orthorhombic ScMgB<sub>4</sub> (Pmmm) by RPBE => density of states within about 0.4 eV of the Fermi level 0.197 states/eV per atom
orthorhombic CoVSi (Pnma) by DFT-r2SCAN => density of states within about 0.4 eV of the Fermi level 0.618 states/eV per atom
cubic GaAuLi<sub>2</sub> (F-43m) by DFT-r2SCAN => density of states within about 0.4 eV of the Fermi level 0.283 states/eV per atom
tetragonal In<sub>3</sub>Cu<sub>3</sub>VTi (P4mm), v<sub>V</sub><sup>0</sup>, 32-atom cell by DFT-PBEsol => density of states within about 0.4 eV of the Fermi level 0.662 states/eV per atom, spin polarisation near the Fermi level 2.45 %, net spin moment of the cell 4.765 μB, largest spin moment on one atom 1.317 μB
cubic Al<sub>2</sub>NiO<sub>4</sub> (Fd-3m) by DFT-PBEsol (remark: doubtful) => density of states within about 0.4 eV of the Fermi level 0.415 states/eV per atom, spin polarisation near the Fermi level -99.90 %
Li2AgIn (F-43m), neutral Li-on-In antisite, 32-atom cell by r2SCAN+rVV10 => density of states within about 0.4 eV of the Fermi level 0.303 states/eV per atom
1T-HfTe<sub>2</sub> (P-3m1), Lu<sub>Hf</sub>, 25% Lu by revTPSS => density of states within about 0.4 eV of the Fermi level 0.245 states/eV per atom
trigonal Al<sub>2</sub>YGe<sub>2</sub> (P-3m1) by DFT-PBE => density of states within about 0.4 eV of the Fermi level 0.312 states/eV per atom
trigonal Al<sub>3</sub>Pt<sub>2</sub> (P-3m1), Ge<sub>Al</sub> (11-fold site), 1 in 18 by PW91 => density of states within about 0.4 eV of the Fermi level 0.190 states/eV per atom
Heusler AlRu<sub>2</sub>Ti, Al<sub>Ru</sub><sup>0</sup>, 32-atom cell by DFT (LDA) (remark: doubtful) => density of states within about 0.4 eV of the Fermi level 0.544 states/eV per atom
triclinic ZrHf<sub>5</sub>CN<sub>5</sub> (P1) by DFT-r2SCAN => density of states within about 0.4 eV of the Fermi level 0.286 states/eV per atom
cubic FeMn (Pm-3m) by DFT-r2SCAN => density of states within about 0.4 eV of the Fermi level 1.096 states/eV per atom, spin polarisation near the Fermi level -75.10 %, largest spin moment on one atom 3.444 μB
Mo, N<sub>i</sub><sup>0</sup>, 32-atom cell by r2SCAN+rVV10 => density of states within about 0.4 eV of the Fermi level 0.645 states/eV per atom
NiAs-type AlAs (P6<sub>3</sub>/mmc) by PBE+D3(BJ) => density of states within about 0.4 eV of the Fermi level 0.211 states/eV per atom
hexagonal NiSe, In<sub>Ni</sub>, 1 in 16 by PW91 => density of states within about 0.4 eV of the Fermi level 0.668 states/eV per atom
rhombohedral Nb<sub>2</sub>CN (R-3m) by WC => density of states within about 0.4 eV of the Fermi level 0.325 states/eV per atom
tetragonal ordered Fe<sub>2</sub>As<sub>0.5</sub>P<sub>0.5</sub> (P4mm) by DFT-PBE (remark: not the ground state) => density of states within about 0.4 eV of the Fermi level 0.967 states/eV per atom, largest spin moment on one atom 2.367 μB
orthorhombic Ga<sub>5</sub>P<sub>2</sub>Bi<sub>3</sub> (Imm2), Si<sub>Ga</sub> (next to 4 Bi), 20% Si by r2SCAN+D3(BJ) => density of states within about 0.4 eV of the Fermi level 0.263 states/eV per atom
cubic ZnMn (Pm-3m), Ga<sub>Zn</sub>, 25% Ga by DFT-PBE => density of states within about 0.4 eV of the Fermi level 0.619 states/eV per atom, spin polarisation near the Fermi level -45.17 %, net spin moment of the cell 10.27 μB, largest spin moment on one atom 2.524 μB
hexagonal MnBe<sub>2</sub> (P6<sub>3</sub>/mmc) by DFT-PBEsol => density of states within about 0.4 eV of the Fermi level 0.633 states/eV per atom
fluorite-type NiSi<sub>2</sub>, Bi<sub>Si</sub>, 1 in 16 by WC => density of states within about 0.4 eV of the Fermi level 0.318 states/eV per atom
IrCuAl2 (Cmme), neutral Cu vacancy, 32-atom cell by DFT-PBE => density of states within about 0.4 eV of the Fermi level 0.087 states/eV per atom
hexagonal WNbB<sub>4</sub> (P-6m2), V<sub>Nb</sub><sup>0</sup>, 48-atom cell by DFT-PBE => density of states within about 0.4 eV of the Fermi level 0.236 states/eV per atom
tetragonal La<sub>2</sub>Sb (I4/mmm), V<sub>Sb</sub><sup>0</sup>, 30-atom cell by DFT-PBEsol => density of states within about 0.4 eV of the Fermi level 1.246 states/eV per atom